Computed values

RPA@r2SCAN run on orthorhombic Nb₄AgPd [Cmmm, orthorhombic] finished: enthalpy of mixing ΔH_mix from the Fmmm end members Nb₂Pd and Nb₂Ag = -12.90 meV per atom